DFT results

## amorphous InGaZnO_x (In/Ga/Zn molar ratio 4/1/1), O atom (bonded to 3 In and 1 Zn at 2.03 to 2.33 Å), non-defective cell, melt-quench realization 4
DFT (r2SCAN) results
remark: such values missed their lab check; a learned potential made the glass
quadrupole coupling C_Q of ¹⁷O: 1.92 MHz
field-gradient asymmetry η: 0.39

## amorphous In-Ga-Zn oxide (In:Ga:Zn = 3:1:1), O atom (bonded to 3 In and 1 Zn at 2.02 to 2.22 Å), defect-free, quenched sample 3
r2SCAN with semicore states results
remark: such values missed their lab check; a learned potential made the glass
quadrupole coupling C_Q of ¹⁷O: 2.18 MHz

## low-density a-InGaZnO4 (ρ = 4.75 g/cm³), O atom (bonded to 1 In, 1 Ga and 2 Zn; 3.96 Å from the defect) at an O vacancy (charge 0; the missing O was bonded to 2 In, 1 Ga and 1 Zn; nearest metals Zn at 1.8 Å, Ga at 1.9 Å, In at 2.6 Å, In at 2.6 Å and Ga at 3.3 Å)
LAK on r2SCAN geometries results
remark: such values missed their lab check; a learned potential made the glass
quadrupole coupling C_Q of ¹⁷O: -2.60 MHz

## amorphous InGaO_x (In/Ga = 2/1), O atom (bonded to 4 In; 3.88 Å from the defect) at interstitial H (charge -1; as a hydroxyl; nearest metals In at 2.5 Å, Ga at 2.5 Å, In at 2.6 Å, In at 2.6 Å and In at 2.9 Å)
DFT (r2SCAN) results
remark: such values missed their lab check; a learned potential made the glass; it may ionize in a larger cell; metals trap two of the electrons, and in HSE06 such forms are almost never as stable as charge +1; includes a lasting rearrangement of the glass
quadrupole coupling C_Q of ¹⁷O: -2.45 MHz
field-gradient asymmetry η: 0.81

## amorphous In-Ga-Zn oxide (In:Ga:Zn = 1:3:2), O atom (bonded to 2 Ga and 2 Zn; 2.77 Å from the defect) at an O vacancy holding one H (charge -1; as H on metal; the missing O was bonded to 1 In and 2 Ga; nearest metals Ga at 1.8 Å, Ga at 2.0 Å, Ga at 2.8 Å, In at 3.0 Å and Zn at 3.3 Å)
LAK on r2SCAN geometries results
remark: such values missed their lab check; a learned potential made the glass; metals trap two of the electrons, and in HSE06 such forms are almost never as stable as charge +1; includes a lasting rearrangement of the glass
quadrupole coupling C_Q of ¹⁷O: 3.37 MHz

## amorphous InGaZnO_x (In/Ga/Zn molar ratio 1/3/6), O atom (bonded to 1 Ga and 3 Zn; 3.23 Å from the defect) at an O vacancy (charge 0; the missing O was bonded to 1 Ga and 3 Zn; nearest metals Ga at 1.6 Å, Zn at 1.6 Å, Zn at 1.9 Å, Zn at 2.5 Å and Zn at 3.3 Å)
LAK on r2SCAN geometries results
remark: such values missed their lab check; a learned potential made the glass; the sign means little, as η is near 1
quadrupole coupling C_Q of ¹⁷O: 3.21 MHz

## amorphous InGaZnO_x (In/Ga/Zn molar ratio 1/4/1), O atom (bonded to 3 Ga at 1.82 to 2.16 Å), non-defective cell, melt-quench realization 2
DFT (r2SCAN) results
remark: such values missed their lab check; a learned potential made the glass
quadrupole coupling C_Q of ¹⁷O: 7.00 MHz
field-gradient asymmetry η: 0.51

## amorphous InGaZnO_x (In/Ga/Zn molar ratio 5/1/3), O atom (bonded to 2 In and 1 Zn; to 3 In and 1 Zn without the defect; 1.63 Å from the defect) at interstitial H (charge +1; as a hydroxyl; nearest metals Zn at 2.3 Å, In at 2.6 Å, In at 2.7 Å, In at 2.8 Å and In at 2.9 Å)
HSE06 on r2SCAN geometries results
remark: such values missed their lab check; a learned potential made the glass; the sign means little, as η is near 1
quadrupole coupling C_Q of ¹⁷O: 3.51 MHz

## amorphous In-Ga-Zn oxide (In:Ga:Zn = 2:1:1), O atom (bonded to 1 Ga and 3 Zn at 1.88 to 2.11 Å), defect-free, quenched sample 7
DFT (r2SCAN) results
remark: such values missed their lab check; a learned potential made the glass
quadrupole coupling C_Q of ¹⁷O: 2.80 MHz
field-gradient asymmetry η: 0.37

## amorphous In-Ga-Zn oxide (In:Ga:Zn = 1:1:2), O atom (bonded to 1 In and 2 Ga; 2.88 Å from the defect) at an O vacancy (charge +2; the missing O was bonded to 2 Ga and 1 Zn; nearest metals Zn at 1.9 Å, Ga at 2.2 Å, Zn at 2.5 Å, Zn at 2.6 Å and Ga at 2.9 Å)
DFT (r2SCAN) results
remark: such values missed their lab check; a learned potential made the glass; includes a lasting rearrangement of the glass
quadrupole coupling C_Q of ¹⁷O: 4.85 MHz
field-gradient asymmetry η: 0.63

## amorphous In-Ga-Zn oxide (In:Ga:Zn = 4:2:3), O atom (bonded to 4 Zn; 3.75 Å from the defect) at an O vacancy holding one H (charge +1; as H on metal; the missing O was bonded to 1 In, 1 Ga and 1 Zn; nearest metals Ga at 2.0 Å, Zn at 2.0 Å, In at 2.2 Å, In at 3.2 Å and In at 3.3 Å)
LAK on r2SCAN geometries results
remark: such values missed their lab check; a learned potential made the glass; includes a lasting rearrangement of the glass
quadrupole coupling C_Q of ¹⁷O: 1.47 MHz

## amorphous InZnO_x (In/Zn = 1/5), O atom (bonded to 1 In and 2 Zn; 3.36 Å from the defect) at an O vacancy holding one H (charge +1; as H on metal; the missing O was bonded to 3 In; nearest metals In at 2.1 Å, In at 2.2 Å, In at 2.9 Å, In at 3.5 Å and Zn at 3.6 Å)
HSE06 on r2SCAN geometries results
remark: such values missed their lab check; a learned potential made the glass
quadrupole coupling C_Q of ¹⁷O: 3.41 MHz